Calculated properties

Formula & Space group & Case & Functional & Mean atomic volume [Å3/atom] \\
\hline
Zr₅In₄ & I4/mmm & no spin & r²SCAN & 22.7 \\
CdGa₂O₄ spinel & - & - & r²SCAN & 11.4 \\
Ti₄Nb₄C₄N₄H & Imm2 & no spin & r²SCAN & 10.0 \\
Pd₅Cd & C2/m & - & r²SCAN & 15.5 \\